First-principles data

formula & functional & lattice constant a [Å] & expt. \\
\hline
CsCl-type IrLu & vdW-DF2 & 3.446 & a = 3.33 Å (CsCl type) \\